Calculated properties

We ran TPSS on Pd on the Co site (Pd_{Co}) in orthorhombic CoNiSi4 (Pmmn) (1 out of 4) (remark: doubtful: it includes the strain energy of another functional's geometry) and found that its substitution energy is 1.25 eV.